Relaxed structures from a DFT study of the reaction Al(CH3)3(g) → Al(CH3)2* + CH3* (dissociative adsorption; Al(CH3)2 goes to the In rest atom and CH3 to the In adatom) at an adatom and the nearest rest atom (bare In and bare In) on clean InN(0001)-2×2 with In adatoms

They can include metastable forms and reference structures, such as a clean host or a free molecule. Learned potentials proposed many of the starting structures, and made any amorphous part.

A slab (AlB3C3F9H18In51N48), relaxed in r2SCAN+rVV10 with the first 45 atoms held:
133
Lattice="12.2549 0 0 -6.1275 10.6131 0 0 0 30" pbc="T T F"
F 3.507 1.156 6
F 9.5 2.459 6
F -0.753 3.46 6
F -2.62 4.693 6
F 3.373 5.997 6
F 5.375 6.998 6
F 3.507 8.231 6
F -2.754 9.535 6
F -0.753 10.536 6
B 4.085 0 6.457
B -2.042 3.538 6.457
B 4.085 7.075 6.457
H 10.213 0 6.987
H 1.021 1.769 6.987
H 7.149 1.769 6.987
H 4.085 3.538 6.987
H 1.021 5.307 6.987
H 7.149 5.307 6.987
H -2.043 7.075 6.987
H -5.106 8.844 6.987
H 1.021 8.844 6.987
N 4.085 0 7.997
N 10.213 0 7.997
N 1.021 1.769 7.997
N 7.149 1.769 7.997
N -2.042 3.538 7.997
N 4.085 3.538 7.997
N 1.021 5.307 7.997
N 7.149 5.307 7.997
N -2.043 7.075 7.997
N 4.085 7.075 7.997
N -5.106 8.844 7.997
N 1.021 8.844 7.997
In 2.042 0 8.685
In 8.17 0 8.685
In -1.021 1.769 8.685
In 5.106 1.769 8.685
In 2.042 3.538 8.685
In 8.17 3.538 8.685
In -1.021 5.307 8.685
In 5.106 5.307 8.685
In -4.085 7.075 8.685
In 2.042 7.075 8.685
In -1.021 8.844 8.685
In 5.106 8.844 8.685
N 2.026 0.009 10.843
N -1.009 1.761 10.846
N 5.112 1.779 10.84
N 2.036 3.53 10.831
N 8.16 3.549 10.846
N -1.015 5.314 10.841
N 5.12 5.3 10.844
N 2.032 7.08 10.849
N 8.164 7.071 10.838
N -1.007 8.836 10.845
N 5.11 8.853 10.843
N 2.043 10.606 10.835
In 4.081 0 11.511
In 7.153 1.771 11.538
In -2.04 3.536 11.521
In 4.081 3.542 11.54
In 1.023 5.304 11.548
In -2.042 7.075 11.541
In 4.089 7.073 11.523
In -5.106 8.85 11.549
In 10.216 0.002 11.551
In 1.021 1.77 11.589
In 7.145 5.307 11.589
In 1.023 8.845 11.582
N 4.076 -0.001 13.663
N 10.215 0.001 13.702
N 7.161 1.77 13.683
N -2.036 3.534 13.68
N 4.071 3.541 13.682
N 1.025 5.296 13.697
N -2.045 7.076 13.69
N 4.095 7.066 13.683
N -5.105 8.854 13.699
N 1.022 1.772 13.763
N 7.143 5.308 13.772
N 1.026 8.848 13.763
In 8.19 0.033 14.413
In 5.103 1.769 14.372
In 11.208 1.772 14.426
In 8.195 3.513 14.399
In 2.06 3.557 14.44
In -1.022 5.305 14.398
In 5.063 5.291 14.427
In 2.066 7.043 14.393
In -4.072 7.11 14.405
In 5.105 8.838 14.409
In -1.058 8.854 14.391
In -4.065 10.597 14.422
N 5.11 1.768 16.458
N -1.025 5.312 16.498
N 5.102 8.835 16.51
N 8.184 0.042 16.605
N 11.196 1.772 16.607
N 8.199 3.52 16.588
N 2.072 3.557 16.616
N 5.057 5.256 16.618
N 2.069 7.045 16.573
N -4.074 7.115 16.587
N -1.061 8.86 16.57
N -4.058 10.596 16.605
In 1.021 8.84 16.948
In 1.014 1.771 17.047
In 7.141 5.316 16.962
In 7.119 1.8 17.339
In 4.101 0.027 17.428
In -2.035 3.548 17.448
In 1.018 5.312 17.392
In -2.041 7.091 17.387
In 4.086 7.05 17.428
In -5.113 8.858 17.404
In 4.09 10.608 17.436
In 4.112 3.448 17.479
H 0.861 2.741 19.337
In -1.025 5.365 19.366
In 5.098 8.803 19.378
H 1.749 1.156 19.456
In 5.354 1.462 19.485
C 1.548 2.125 19.939
Al 3.242 3.139 20.241
H 2.678 5.646 20.545
H 0.971 1.885 20.84
C 3.204 4.888 21.13
H 4.211 5.27 21.32
C 4.428 2.019 21.655
H 4.747 0.991 21.855
H 5.123 2.701 22.145
H 2.693 4.811 22.097
H 3.468 2.071 22.189

A slab (AlB3C3F9H18In51N48), relaxed in r2SCAN+rVV10 with the first 45 atoms held:
133
Lattice="12.2549 0 0 -6.1275 10.6131 0 0 0 30" pbc="T T F"
F 3.507 1.156 6
F 9.5 2.459 6
F -0.753 3.46 6
F -2.62 4.693 6
F 3.373 5.997 6
F 5.375 6.998 6
F 3.507 8.231 6
F -2.754 9.535 6
F -0.753 10.536 6
B 4.085 0 6.457
B -2.042 3.538 6.457
B 4.085 7.075 6.457
H 10.213 0 6.987
H 1.021 1.769 6.987
H 7.149 1.769 6.987
H 4.085 3.538 6.987
H 1.021 5.307 6.987
H 7.149 5.307 6.987
H -2.043 7.075 6.987
H -5.106 8.844 6.987
H 1.021 8.844 6.987
N 4.085 0 7.997
N 10.213 0 7.997
N 1.021 1.769 7.997
N 7.149 1.769 7.997
N -2.042 3.538 7.997
N 4.085 3.538 7.997
N 1.021 5.307 7.997
N 7.149 5.307 7.997
N -2.043 7.075 7.997
N 4.085 7.075 7.997
N -5.106 8.844 7.997
N 1.021 8.844 7.997
In 2.042 0 8.685
In 8.17 0 8.685
In -1.021 1.769 8.685
In 5.106 1.769 8.685
In 2.042 3.538 8.685
In 8.17 3.538 8.685
In -1.021 5.307 8.685
In 5.106 5.307 8.685
In -4.085 7.075 8.685
In 2.042 7.075 8.685
In -1.021 8.844 8.685
In 5.106 8.844 8.685
N 2.03 0.008 10.84
N -1.009 1.76 10.838
N 5.109 1.778 10.843
N 2.041 3.532 10.829
N -1.013 5.312 10.841
N 5.116 5.295 10.846
N 2.032 7.079 10.849
N 8.162 7.072 10.837
N -1.011 8.841 10.848
N 5.111 8.853 10.842
N 2.043 10.609 10.838
N 8.159 3.547 10.85
In 4.077 0.004 11.525
In 7.147 1.771 11.543
In -2.037 3.532 11.52
In -2.043 7.074 11.534
In 4.09 7.074 11.52
In 10.22 0.005 11.551
In 1.021 1.771 11.574
In 4.079 3.538 11.553
In 1.026 5.3 11.55
In 7.143 5.308 11.585
In 1.023 8.844 11.577
In -5.105 8.854 11.55
N 4.067 0.008 13.686
N 10.226 0.009 13.701
N 1.019 1.776 13.727
N 7.152 1.771 13.698
N -2.027 3.524 13.676
N 4.069 3.531 13.703
N 1.03 5.287 13.698
N -2.046 7.073 13.683
N 4.096 7.066 13.681
N -5.103 8.863 13.698
N 7.139 5.314 13.768
N 1.024 8.846 13.758
In 2.035 0.012 14.441
In 8.2 0.027 14.393
In 5.101 1.767 14.393
In 8.204 3.522 14.376
In -1.021 5.302 14.384
In 5.06 5.291 14.426
In 2.066 7.038 14.384
In -4.072 7.118 14.397
In 5.106 8.84 14.401
In -1.061 8.851 14.379
In -1.017 1.772 14.454
In 2.042 3.532 14.463
N 5.111 1.767 16.513
N -1.029 5.314 16.487
N 5.099 8.833 16.505
N 2.027 0.012 16.598
N 8.188 0.033 16.585
N 11.214 1.77 16.607
N 2.055 3.536 16.61
N 8.208 3.543 16.564
N 5.06 5.259 16.624
N -4.069 7.121 16.579
N 2.072 7.05 16.565
N -1.062 8.852 16.56
In 1.019 8.838 16.937
In 7.145 5.33 16.958
In 7.17 1.812 17.282
In 1.016 5.305 17.336
In 10.224 0.004 17.413
In 0.987 1.773 17.367
In -2.024 3.538 17.422
In 4.074 3.47 17.441
In -2.042 7.086 17.4
In 4.085 7.06 17.436
In -5.113 8.867 17.374
In -2.086 10.606 17.363
In 5.38 1.374 19.395
In -1.009 5.338 19.35
In 5.113 8.826 19.37
C 1.356 2.069 19.541
H 1.458 3.168 19.546
H 2.259 1.474 19.724
H 0.591 1.801 20.269
Al 3.412 3.269 20.288
H 2.626 5.776 20.254
C 2.944 5.037 20.989
H 3.827 5.44 21.5
H 4.037 1.018 21.747
H 2.149 4.941 21.737
C 3.97 2.105 21.829
H 4.878 2.472 22.314
H 3.143 2.3 22.527
